Simulation summary

harmonic transition-state theory on r2SCAN+rVV10//rev-vdW-DF2 run on SiHCl₃* → SiCl₃* + H* on the Si-terminated Mo₅Si₃(110) surface (remark: the same calculation in rev-vdW-DF2 missed its lab check on barriers; the saddle is mainly another motion than the bond's breaking) finished: log10 of the forward rate constant in s⁻¹ at 200 °C = 11.7, log10 of the forward rate constant in s⁻¹ at 300 °C = 11.8, log10 of the forward rate constant in s⁻¹ at 400 °C = 11.8, log10 of the backward rate constant in site⁻¹ s⁻¹ at 300 °C and unit coverages = 1.4, common logarithm of the reaction probability per molecule striking the surface from the gas at 300 °C = -0.9
transition-state theory on r2SCAN+rVV10 run on Si₀.₅Ge₀.₅(100)-(2×1):Cl (1 Cl per dimer atom), GeH4 adsorbed, 1.22 nm² cell (remark: not checked against measurements; one random arrangement of the alloy) finished: Arrhenius Ea for molecular desorption at 250 °C = 0.03 eV, log10 of the pre-exponential for desorption of the adsorbed molecule without reaction, in s⁻¹, at 250 °C = 13.3, log10 k_des (k_des in s⁻¹) for desorption of the intact molecule at 150 °C = 12.9, log10 k_des (k_des in s⁻¹) for desorption of the intact molecule at 250 °C = 13.0, log10 k_des (k_des in s⁻¹) for desorption of the intact molecule at 350 °C = 13.0, log10 k_des (k_des in s⁻¹) for desorption of the intact molecule at 450 °C = 13.0
transition-state theory on optB88-vdW//r2SCAN+rVV10 run on amorphous Si₃N₄ with 4.3×10¹⁴ cm⁻² NH₂ and 4.3×10¹⁴ cm⁻² NH, (benzene)(1,3-cyclohexadiene)ruthenium adsorbed on a full inhibitor layer of acetylacetone (enol) (bound by Hacac + NH2* → C5H7O2* + NH3; 3.4 per nm²), less one molecule per cell,, 1.16 nm² cell, gas at 10 Pa (remark: not checked against measurements; one patch of a glass that a learned potential made; the slab has a lower form; with estimated vibrations) finished: log₁₀ of the equilibrium fractional surface coverage of the undissociated molecule at 250 °C, reactions excluded = -6.5
ωB97M-V//ωB97X-D3(BJ) run on gaseous WCp2 (remark: the singlet is spin-contaminated, so the true gap may be twice this; strong spin-orbit coupling is left out) finished: S–T gap (E_singlet − E_triplet) = 17.7 kJ mol⁻¹
harmonic transition-state theory on rev-vdW-DF2 run on the reaction Al(Me-amd)Cl* → Al(Me-amd)* + Cl* on Al-terminated θ-CuAl2(001), Me-amd: N,N'-dimethylacetamidinate (remark: this method missed its lab check on barriers) finished: log10 of the forward rate constant in s⁻¹ at 200 °C = 5.2, log10 of the forward rate constant in s⁻¹ at 300 °C = 6.6, log10 of the forward rate constant in s⁻¹ at 400 °C = 7.5, log10 of the backward rate constant in site⁻¹ s⁻¹ at 300 °C and unit coverages = 9.5
DFT (r2SCAN) run on amorphous InGaZnO4 (cooled at 270 K/ps), In atom (bonded to 6 O; 3.69 Å from the defect) at an O vacancy holding two H (charge +2; as one H on metal and a hydroxyl; the missing O was bonded to 1 In, 1 Ga and 2 Zn; nearest metals Ga at 1.8 Å, Zn at 2.1 Å, In at 2.3 Å, Zn at 2.5 Å and Zn at 3.3 Å) (remark: not checked against measurements; a learned potential made the glass; without the cell's charged background, about 0.2 eV higher per unit of positive charge; with the core hole its sign may differ) finished: In 1s binding energy shift in the initial-state approximation, relative to the In mean in the pristine film = 0.36 eV, change in the atom's initial-state In 1s binding energy on introducing the defect = 0.49 eV
optB88-vdW//r2SCAN+rVV10 run on bare Ru(0001), reaction [C4H9S]* + RuCpEt(CO)2 → Et* + [C4H9S]Ru(C5H5)(CO)2 (RuCpEt(CO)2 = dicarbonyl(cyclopentadienyl)(ethyl)ruthenium) at a full inhibitor layer of butanethiol (bound by BuSH → C4H9S* + ½ H2; 5.7 per nm²), 1.57 nm² cell (remark: not checked against measurements; from a constrained structure, not a true saddle) finished: ETS relative to the separated reactants = 5.52 eV, barrier height measured from the adsorbed state = 6.02 eV
HSE06 ΔSCF on r2SCAN+rVV10 geometries run on dried amorphous SiO2, with strained, exposed Si and 1.4 free OH per nm², C atom (in C3H8N; bonded to 3 H and N) of reacted Zr(NEtMe)4 (split into C9H24N3Zr (on O and Si) and C3H8N (on Si)), coverage 0.69 per nm² (remark: its lab check passed, but had no case like this; one small patch, and a learned potential made the glass; the surface is metastable, as it has a lower form; other products may be lower) finished: C 1s core-electron binding energy (CEBE) from the adsorbate-free substrate's vacuum level on a scale anchored to one measured line = 290.40 eV
transition-state theory on ωB97M-V//r2SCAN+rVV10 run on amorphous Al₂O₃ film surface with an areal OH density of 7.2/nm², tetrakis(dimethylamido)hafnium adsorbed on a full inhibitor layer of acetic acid (bound by AcOH + OH* → C2H3O2* + H2O; 5.4 per nm²), less one molecule per cell,, 1.11 nm² cell, gas at 10 Pa (remark: not checked against measurements; one patch of a glass that a learned potential made; the reference layer relaxed to a lower form; the slab has a lower form; with estimated vibrations) finished: log₁₀ of the equilibrium fractional surface coverage of the undissociated molecule at 250 °C, reactions excluded = -9.1
transition-state theory on r2SCAN+rVV10 run on clean Cu(111) surface, reaction [C8H20NSi]* + Hf(NMe2)4 → NMe2* + [C8H20NSi]Hf(NMe2)3* (Hf(NMe2)4 = tetrakis(dimethylamido)hafnium) at a full inhibitor layer of butyl(dimethylamino)dimethylsilane (bound by SiMe2(nBu)(NMe2) → SiC8H20N* + ½ H2; 1.3 per nm²), 1.48 nm² cell, gas at 10 Pa (remark: not checked against measurements; from a constrained structure, not a true saddle; the product can fall back, so it assumes a further step that takes 1 s; with estimated vibrations) finished: log10 of the net rate per site in s⁻¹ at 150 °C, ignoring competing reactions = -22.3, log10 of the net rate per site in s⁻¹ at 250 °C, ignoring competing reactions = -21.5, log10 of the net rate per site in s⁻¹ at 350 °C, ignoring competing reactions = -21.0
rev-vdW-DF2 run on Mo(110) with adsorbed BHI₂ (remark: some starts fell apart, so it may be short-lived) finished: adsorption-induced change in zero-point energy = 0 eV, net QTAIM charge on the adsorbate = -0.19 e, adsorption-induced work function change at a coverage of one adsorbate per 1.12 nm² = -0.59 eV, highest-frequency harmonic mode of the adsorbate = 2633 cm⁻¹
scalar-relativistic r2SCAN run on an isolated pair of neutral Ne and Hf atoms, lowest electronic state found, classical scattering by the repulsive part of the potential, Hf striking Ne at rest, by laboratory energy (remark: not checked against measurements) finished: −(1/N)(dE/dx)_n at E = 985 eV = 584 eV Å², −(1/N)(dE/dx)_n at E = 2954 eV = 1040 eV Å², −(1/N)(dE/dx)_n at E = 9845 eV = 1820 eV Å², −(1/N)(dE/dx)_n at E = 29535 eV = 2720 eV Å²
binary-encounter-Bethe (BEB) theory on Hartree-Fock orbitals with an ωB97M-V threshold run on gaseous WOF4(OMe2), name: (dimethyl ether)tetrafluorooxotungsten (remark: not checked against measurements; Hartree-Fock's electronic state may differ from DFT's) finished: electron-impact ionization rate constant (Maxwellian EEDF, Te = 2 eV) = 5.5e-17 m³/s, electron-impact ionization rate constant (Maxwellian EEDF, Te = 3 eV) = 7.4e-16 m³/s, electron-impact ionization rate constant (Maxwellian EEDF, Te = 5 eV) = 7.8e-15 m³/s, electron-impact ionization rate constant (Maxwellian EEDF, Te = 10 eV) = 6.2e-14 m³/s
HSE06 on r2SCAN+rVV10 geometries run on sphalerite-type GaN with Gd occupying 25% of the cation sublattice, stress-free, one quasi-random Ga36Gd12N48 cell (remark: not checked against measurements; 4f levels left out) finished: valence band edge relative to the wurtzite VBM, with levels aligned at the anions = -0.02 eV, conduction band minimum relative to that of the wurtzite phase, anion-aligned = -0.13 eV
RPBE//rev-vdW-DF2 run on NH₂ adsorbed on (10-11)-oriented ε-TaN terminated by nitrogen atoms (remark: the same calculation in rev-vdW-DF2 missed its lab check) finished: formation energy relative to NH₃(g) and H₂(g) = -1.45 eV
HSE06 on r2SCAN geometries run on Si [Fd-3m], γ-line for a rigid shift of 1/6[11-2] on the (111) plane, in the glide set, under 3% compressive strain along the plane's normal, counting the work against that constant stress (remark: not checked against measurements) finished: unstable stacking fault energy γ_usf with relaxation only normal to the slip plane = 2147 mJ/m², γ-surface energy at the full slip vector, atoms relaxed only perpendicular to the slip plane = 77.0 mJ/m²
TASK run on complex of one oxygen vacancy and 2 hydrogen atoms near the a-HfO₂/a-In₃GaZn₂O₈ interface, 0.0 Å into the amorphous HfO2 from interface 2 (remark: one site in one model; one charge is only metastable; the glass itself may hold the carrier; includes a wider rearrangement of the stack; the same calculation in HSE06 missed its lab check) finished: +2/0 CTL referenced to the VBM of amorphous In₃GaZn₂O₈ = 2.59 eV
r2SCAN+rVV10 run on Fe adatom on a free-standing 1T-PtSe₂ monolayer containing a single top-layer Se vacancy (remark: this method missed its lab check; an electronic state is unsure) finished: saddle-point energy for permeation relative to the free atom = -2.69 eV, transition-state energy for passing through the sheet, relative to bulk Fe = 2.19 eV, energy at the top of the pass-through path measured from the adatom state on the pristine monolayer = -0.52 eV
RPBE run on Al4Ca [I4/mmm], interstitial C (remark: not checked against measurements; may depend on the cell's size) finished: defect formation energy relative to the lowest-energy C site at the Al-rich limit where a native defect becomes spontaneous = 0.00 eV, defect formation energy relative to the lowest-energy C site at the Ca-rich limit where a native defect becomes spontaneous = 0.31 eV, ΔEf relative to the most stable C site (midpoint chemical potentials) = 0.00 eV
r2SCAN-D4//ωB97X-D3(BJ) run on dissociative attachment of a free electron to CHBr₃ (gas phase, products CBr₃⁻ and H) (remark: not checked against measurements) finished: 0 K thermochemical threshold energy = 1.46 eV
r2SCAN+rVV10 run on amorphous MoO3 with 4.1 OH per nm² (a model of molybdenum's native oxide), pyridine adsorbed, 1.46 nm² cell (remark: one patch of a glass that a learned potential made) finished: minimum interatomic distance between N of the adsorbed molecule and Mo of the substrate surface = 2.28 Å, q_Bader of the adsorbed molecule = 0.19 e
DFT (r2SCAN) run on amorphous indium zinc oxide with an atomic In:Zn ratio of 1:5, O atom (bonded to 4 Zn; 3.09 Å from the defect) at an O vacancy (charge 0; the missing O was bonded to 4 Zn; nearest metals Zn at 1.7 Å, Zn at 1.9 Å, Zn at 2.1 Å, Zn at 2.8 Å and Zn at 2.9 Å) (remark: such values missed their lab check; a learned potential made the glass; it may ionize in a larger cell) finished: ¹⁷O quadrupole coupling constant (C_Q) = 3.32 MHz, EFG asymmetry parameter η = 0.21
HSE06+rVV10 on r2SCAN+rVV10 geometries run on one V atom on free-standing pristine monolayer GaS, where it lands, in a periodic sheet of 64 atoms finished: HOMO energy relative to the vacuum level on the atom's side = -4.81 eV, lowest unoccupied eigenvalue aligned to the electrostatic vacuum potential on the atom's side = -3.79 eV
scalar-relativistic r2SCAN run on two-atom system of uncharged P and Cr in free space, lowest electronic state found, relative to the separate atoms (remark: not checked against measurements) finished: E_int at R = 1.1 Å = 40.05 eV, E_int at R = 1.2 Å = 25.38 eV, E_int at R = 1.3 Å = 15.94 eV, E_int at R = 1.4 Å = 9.339 eV, E_int at R = 1.5 Å = 4.883 eV, E_int at R = 1.6 Å = 1.945 eV
LAK on r2SCAN geometries run on amorphous In-Ga-Zn oxide (In:Ga:Zn = 4:2:3), O atom (bonded to 3 In and 1 Zn at 2.00 to 2.26 Å), defect-free, quenched sample 3 (remark: such values missed their lab check; a learned potential made the glass) finished: ¹⁷O quadrupole coupling constant (C_Q) = -2.92 MHz
DFT (r2SCAN) run on 4H-CSi [P6₃mc], Cᵢ-P_Si, 4H polytype, charge +1, Cs symmetry, local vibrational mode: the highest of 4, mainly a stretch of C-C (remark: the ground state's spin is unsure) finished: harmonic vibrational frequency = 1481 cm⁻¹, harmonic wavenumber ν̃ with the defect's carbon-12 atom replaced by carbon-13 = 1454 cm⁻¹, wavenumber ν̃ in the harmonic approximation (C-13 replacing one C-12 atom 1.36 Å away from the defect's C) = 1450 cm⁻¹
B3LYP-D4/C-PCM run on second intermediate in the aqueous cleavage of the Ge-Si bond of Ge(OH)2F-SiH3 (a cluster model of SiGe) by water, 3 further explicit waters, in pure water, associative path; at this point: with the bond broken and a new group on the center finished: Ge–Si distance to the leaving group = 4.161 Å
r2SCAN+rVV10 run on Ti(0001) with 3.4 Br/nm² on the terrace, etch step *TiBr + *Br → TiBr2(g) (the Ti is an adatom, and takes Br from the terrace), 1.19 nm² cell (remark: not checked against measurements; a higher saddle may lie on the way; r2SCAN+rVV10's magnetism here may be an artefact) finished: Ea = 0.10 eV, reverse barrier height referenced to the adsorbed products = 0.09 eV
DFT (LDA) run on wurtzite-type GaN with magnesium substituted on 4.17% and tin on 4.17% of the cation sites, stress-free, one quasi-random Ga44Mg2Sn2N48 cell (remark: not checked against measurements) finished: ε⊥^S (static, E ⊥ c) = 9.88, static dielectric constant along c at fixed strain = 10.94
rev-vdW-DF2 run on Hf(OMe)4 adsorbed on TiN(111), with a full layer of O in the places of the next N, and H on one O in three, coverage 1.08 per nm², intact (remark: not checked against measurements; an idealized termination; counts from the monomer, though the vapour can be largely dimers) finished: adsorption energy (negative if bound) = -2.05 eV
scalar-relativistic r2SCAN run on an isolated pair of neutral Br and Cs atoms, lowest electronic state found finished: energy of the next electron configuration found above the lowest at 0.45 Å separation = 0.79 eV, energy of the next electron configuration found above the lowest at 0.6 Å separation = 0.10 eV, energy of the next electron configuration found above the lowest at 0.7 Å separation = 0.74 eV, energy of the next electron configuration found above the lowest at 0.8 Å separation = 0.70 eV, energy of the next electron configuration found above the lowest at 0.9 Å separation = 0.67 eV, energy of the next electron configuration found above the lowest at 1 Å separation = 0.62 eV
RPBE on rescaled r2SCAN geometries run on Si₂Ti [Cmcm], F interstitial migration (remark: not checked against measurements) finished: migration energy for three-dimensional diffusion excluding zero-point energy = 0.63 eV, activation energy for three-dimensional migration including r2SCAN zero-point energy = 0.61 eV